Computed values

Calculations on WMoSiGe₃ (space group Amm2) with DFT-PBEsol yield a polycrystalline longitudinal sound velocity of 6.377 km s⁻¹, a transverse acoustic velocity v_T in polycrystalline form of 3.990 km s⁻¹ and a Θ_D (elastic) of 536.8 K. With rev-vdW-DF2, we obtain for ScInS₂ (space group P6₃/mmc) (remark: doubtful: it includes the strain energy of another functional's geometry) an E_form of -1.55 eV atom⁻¹. With DFT-PBEsol, we obtain for Rb₂CdHgSb₂ (space group P6̄m2) (remark: without LO-TO splitting) a highest-frequency Γ mode without LO–TO splitting of 162 1/cm. Calculations on Sr₂Ru₄SiGe₃ (space group Amm2) with DFT-PBEsol (remark: doubtful: it relaxed to a cell whose proportions differ from the given one's by over 8%) yield a cell volume per atom of 18.5 A^3/atom. Calculations on WCo (space group Pmma) (biaxial ε_∥ = +1.5%, (001) plane) with DFT-PBEsol yield a cell volume per atom of 12.9 A^3/atom. Calculations on Ta₆C₃N (space group R3) with DFT (r2SCAN) yield a N(E) within ~0.2 eV of E_F of 0.431 states/eV per atom. Calculations on Hf3Te2 (space group I4/mmm) (+1.5% biaxial strain in the (001) plane) with HSE06+D3(BJ) (remark: without LO-TO splitting) yield a highest-frequency Γ mode without LO–TO splitting of 183 1/cm. With optB86b-vdW, we obtain for CaRhN (space group P4/mmm) a N(E) within ~0.4 eV of E_F of 0.482 states/eV per atom. Calculations on Hf₃S₂ (space group I4/mmm) with rVV10 yield a bulk modulus B of 90 GPa. With SG4, we obtain for BaSrCoPdN (space group Imma) a cell volume per atom of 20.8 A^3/atom. With SevenNet-0 (machine-learned potential), we obtain for NbCo₂Si₂ (space group I4/mmm) a highest Γ-point phonon frequency of the simulation cell of 517.3 1/cm. In experiments on unstrained CrPt3 (Cu3Au type, Pm-3m), the saturation moment per atom is 0.545 μB (0 K, ordered state). With DFT (r2SCAN), we obtain for L12 CrPt₃ (space group Pm3̄m) (biaxial ε_∥ = +1.5%, (110) plane) a total magnetic moment per atom of 0.76 μB per atom.